First-principles data

* Mg3Zn3W2N8 (magnesium zinc tungsten nitride) (space group Pm): PBEsol directional harmonic mean hole mass ⟨1/m_h*⟩⁻¹ 1.361 m_e, shear modulus (VRH average) 58.27 GPa, modulus of elasticity (Hill average) 153.9 GPa, ν (Hill average) 0.321, polycrystalline longitudinal sound velocity 5.955 km s⁻¹
* Al2NCl, ultrathin sheet: PW91 electron affinity χ 2.85 eV
* SnSi2Ge3 (space group Imm2), -2% uniaxial strain along [010]: GLLB-SC calculated direct band gap 0.835 eV
* half-Heusler PtHfGe: PW91 (remark: doubtful) static dielectric constant ε_0 21.2